Simulation summary

With rev-vdW-DF2, we obtain for one Ir atom on substrate-free monolayer 1H-TaS2 with an isolated O_S point defect in the top S sublayer (adsorption geometry, approach from the underside) (remark: the same calculation in r2SCAN+rVV10 missed its lab check) a z − z_mid, with z_mid the mid-plane of the sheet of -1.71 Å.
With r²SCAN+rVV10, we obtain for one Ga atom on free-standing monolayer 1T-HfSe2 with one Se vacancy in the upper face (where it lands from below) (remark: this method missed its lab check) a z − z_mid, with z_mid the mid-plane of the sheet of -3.29 Å.